* Sc6SiGeS4 in #47, superlattice, 1/1 stacking: r²SCAN average distance between Si and its 6 nearest neighbours 2.646 Å
* Pt3PdCoNiSi6 in #6: r²SCAN average distance between Si and its 6 nearest neighbours 2.471 Å